According to HSE06-D3(BJ)//r²SCAN+rVV10, the reaction HfCl4 → HfCl3* + Cl* at a full inhibitor layer of aniline (bound by aniline → aniline*; 3.3 per nm²) on a-HfO2 (F coverage: 6.7 nm⁻²) (1.19 nm² cell) (remark: not checked against measurements; a surface atom is drawn up, over an unknown barrier; one patch of a glass that a learned potential made; the slab has a lower form) has a ΔE_r for forming the adsorbed products from the non-interacting reactants of -0.75 eV.